First-principles data

When the decomposition HCO* → CO* + H* over Si-terminated IrSi(011), indexed with b < a < c is calculated with RPBE//rev-vdW-DF2, the activation barrier from the adsorbed reactant is 0.89 eV.

When an antiparallel bilayer of HfS2 on ZrS2 in AbC AcB stacking (sites lettered from the bottom, anions in capitals, strained to a common lattice) is calculated with rev-vdW-DF2 (remark: not checked against measurements; sensitive to the choice of valence shells), the interlayer spacing between the facing atomic planes is 2.997 Å.

When the gas-phase reaction SiCl4 + HN(CH3)2 → SiCl3N(CH3)2 + HCl is calculated with PW6B95-D3(BJ)//ωB97X-D3(BJ), the reaction enthalpy at 298 K is 10.8 kJ/mol.

When an O atom (bonded to 1 In and 3 Zn; 3.35 Å from the defect) at interstitial H (charge -1; as a hydroxyl; nearest metals Zn at 2.4 Å, Zn at 2.5 Å, In at 2.6 Å, Zn at 2.7 Å and In at 2.9 Å) in amorphous In-Zn mixed oxide with a molar In-to-Zn ratio of 1:5 is calculated with LAK on r2SCAN geometries (remark: such values missed their lab check; a learned potential made the glass; it may ionize in a larger cell; metals trap two of the electrons, and in HSE06 such forms are almost never as stable as charge +1), the quadrupole coupling C_Q of ¹⁷O is -2.17 MHz.

When the gas-phase dissociation MoCl3(PMe3)2 → MoCl2(PMe3)2 + Cl is calculated with PBE0-D3(BJ)//ωB97X-D3(BJ) (remark: not checked against measurements; a ground state's spin is unsure), the bond dissociation energy at 0 K is 3.65 eV.

When an O atom (bonded to 4 Zn; 2.58 Å from the defect) at an O vacancy holding two H (charge 0; as two H on metals; the missing O was bonded to 2 In and 1 Zn; nearest metals In at 2.1 Å, In at 2.5 Å, Zn at 2.5 Å, Zn at 2.6 Å and Zn at 3.7 Å) in a-InGaZnO4 (low density, 4.75 g/cc) is calculated with DFT-r2SCAN (remark: such values missed their lab check; a learned potential made the glass), the quadrupole coupling C_Q of ¹⁷O is 1.94 MHz and the field-gradient asymmetry η is 0.68.

When HfBr4 on clean β-Mo2N(001) (associative (non-dissociative) adsorption at 0.69 nm⁻²) is calculated with rev-vdW-DF2 (remark: the surface is metastable, as it has a lower form), the shortest bond from adsorbate Hf to surface Mo is 2.93 Å.

We ran r2SCAN+rVV10//rev-vdW-DF2 on RuO(MeCp) adsorbed on Ru(0001) (remark: the same calculation in rev-vdW-DF2 missed its lab check) and found that its formation energy (against Ru(s), CH4(g), H2O(g) and H2(g)) is 5.86 eV.